DFT results

Q: What does r²SCAN+rVV10 give for the reaction Ga(CH3)* + F* + Al(CH3)3(g) → Ga(CH3)2* + AlF(CH3)2(g) at the added Ga atom (originally bonded to 6 F) on GaF₃(011̄2) carrying one additional GaF₃ formula unit (2.01 nm² supercell) (remark: not checked against measurements; a state may be metastable)?
A: The reaction energy of ligand uptake is -0.83 eV.